Calculated properties

1. Nb6CN5 (P-31m): DFT-LDA density of states N(E) averaged over approximately EF ± 0.4 eV 0.283 states/eV per atom
2. Al₄Co₆NbTa (I4/mmm): DFT (PBEsol) density of states N(E) averaged over approximately EF ± 0.4 eV 0.588 states/eV per atom, G_Hill 114.2 GPa, VRH-averaged elastic modulus E 289.6 GPa, ω_max(Γ) of the simulation cell 405.1 1/cm, mixing energy relative to NbCo₃Al₂ and TaCo₃Al₂ in the P4/mmm structure -0.040 meV per atom, ν (Hill average) 0.269
3. HfN₆Y₄Zr (C2/m): HSEsol+SOC density of states N(E) averaged over approximately EF ± 0.4 eV 0.157 states/eV per atom
4. SiGe (I213), on the lattice of SiSn: DFT (PBEsol) density of states N(E) averaged over approximately EF ± 0.4 eV 0.203 states/eV per atom
5. Nb₃O₈W (Pm3̄m), +0.8% [111] uniaxial strain: r2SCAN+SOC density of states N(E) averaged over approximately EF ± 0.4 eV 1.081 states/eV per atom, strain-induced change in total energy 0.238 meV per atom, stress along the uniaxial loading direction (positive for tension) 1.091 GPa
6. Al₂GaV₃Zn₆ (C2/m): DFT (r2SCAN) density of states N(E) averaged over approximately EF ± 0.4 eV 0.332 states/eV per atom
7. O₁₂Si₂Y₅ (C2/m): WC density of states N(E) averaged over approximately EF ± 0.4 eV 0.515 states/eV per atom
8. Be₂OTe (P4̄m2): DFT (PBEsol) density of states N(E) averaged over approximately EF ± 0.4 eV 0.146 states/eV per atom
9. CrCuGa₂Rh₄ (P4/mmm), at 7.5 GPa: DFT (r2SCAN) density of states N(E) averaged over approximately EF ± 0.4 eV 0.468 states/eV per atom, ω_max(Γ) of the simulation cell 294.2 1/cm, maximum atom-resolved spin moment 2.624 Bohr magnetons
10. Mn₃MoS₈ (R3̄m): TM density of states N(E) averaged over approximately EF ± 0.4 eV 0.475 states/eV per atom, spin polarisation near the Fermi level 0.35 %, maximum atom-resolved spin moment 2.978 Bohr magnetons
11. Ba₆CdIn₃Na₂ (Immm): DFT (r2SCAN) density of states N(E) averaged over approximately EF ± 0.4 eV 0.846 states/eV per atom
12. HfRh₉V₂ (P3̄m1): DFT (PBEsol) density of states N(E) averaged over approximately EF ± 0.4 eV 0.718 states/eV per atom, G_Hill 155.2 GPa, VRH-averaged elastic modulus E 391.3 GPa, ω_max(Γ) of the simulation cell 271.6 1/cm, mixing energy relative to VRh₃ and HfRh₃ in the Pm3̄m structure 7.787 meV per atom, ν (Hill average) 0.260
13. N₃V₂Zr (P4/nmm), lattice parameters set to ZrTi₂N₃ values: DFT (PBEsol) density of states N(E) averaged over approximately EF ± 0.4 eV 0.735 states/eV per atom
14. Sn₄Ta₃V (Amm2): r2SCAN+SOC density of states N(E) averaged over approximately EF ± 0.4 eV 0.677 states/eV per atom
15. HfN₂Ti₃ (Imma): DFT (r2SCAN) density of states N(E) averaged over approximately EF ± 0.4 eV 0.457 states/eV per atom, ω_max(Γ) of the simulation cell 633.0 1/cm, mixing energy relative to Ti₂N and Hf₂N in the P42/mnm structure 26.01 meV per atom
16. KTiF2BrCl (I4/mmm): DFT (PBEsol) density of states N(E) averaged over approximately EF ± 0.4 eV 0.401 states/eV per atom, spin polarisation near the Fermi level 96.12 %, G_Hill 22.79 GPa, VRH-averaged elastic modulus E 59.14 GPa, ω_max(Γ) of the simulation cell 479.6 1/cm, maximum atom-resolved spin moment 0.774 Bohr magnetons
17. LaNiO₃ (Imma): PBEsol+SOC density of states N(E) averaged over approximately EF ± 0.4 eV 0.434 states/eV per atom
18. AgAuHf₈Ir₂ (I4/mmm): r2SCAN+SOC density of states N(E) averaged over approximately EF ± 0.4 eV 0.541 states/eV per atom
19. HfZrTi2Ta4Ge4 (Amm2): r2SCAN+SOC density of states N(E) averaged over approximately EF ± 0.4 eV 0.515 states/eV per atom
20. BaZnGe (Cmcm): DFT (PBEsol) density of states N(E) averaged over approximately EF ± 0.4 eV 0.405 states/eV per atom
21. SSe₇W₄ (P3m1): DFT-LDA density of states N(E) averaged over approximately EF ± 0.4 eV 0.477 states/eV per atom
22. IrPt₁₀Rh (C2/m): DFT-LDA density of states N(E) averaged over approximately EF ± 0.4 eV 1.525 states/eV per atom
23. Ag2CdPbO4 (I-42m): revTPSS density of states N(E) averaged over approximately EF ± 0.4 eV 0.445 states/eV per atom
24. Mg₃Mn₂Y₄Zn₃ (I4/mmm): AM05 density of states N(E) averaged over approximately EF ± 0.4 eV 0.888 states/eV per atom, spin polarisation near the Fermi level -17.48 %, maximum atom-resolved spin moment 3.538 Bohr magnetons
25. Gd₃MgO (R3̄m): hybrid DFT (HSE06) density of states N(E) averaged over approximately EF ± 0.4 eV 0.636 states/eV per atom, maximum atom-resolved spin moment 7.126 Bohr magnetons
26. monteponite (cadmium monoxide): DFT-LDA density of states N(E) averaged over approximately EF ± 0.4 eV 0.269 states/eV per atom
27. N₆Ta₂TiV₃ (P3m1), lattice parameters set to TiTa₂Nb₃N₆ values: r2SCAN+D3(BJ) density of states N(E) averaged over approximately EF ± 0.4 eV 0.228 states/eV per atom, spin polarisation near the Fermi level -26.73 %, maximum atom-resolved spin moment 0.575 Bohr magnetons
28. Al₄Bi₃In₃P₄ (R3m): rMS-RPBEl density of states N(E) averaged over approximately EF ± 0.4 eV 0.242 states/eV per atom
29. TaNbRh4Al6 (I4/mmm): optPBE-vdW density of states N(E) averaged over approximately EF ± 0.4 eV 0.386 states/eV per atom
30. C₃NbTa₂ (C2/m): DFT (PBEsol) density of states N(E) averaged over approximately EF ± 0.4 eV 0.328 states/eV per atom, ω_max(Γ) of the simulation cell 683.8 1/cm
31. Ca₂Rh₃Zn (R3̄m): DFT (r2SCAN) density of states N(E) averaged over approximately EF ± 0.4 eV 0.787 states/eV per atom, ω_max(Γ) of the simulation cell 256.7 1/cm
32. Sc₂C (discandium carbide) (R3̄m): DFT (PBEsol) density of states N(E) averaged over approximately EF ± 0.4 eV 0.759 states/eV per atom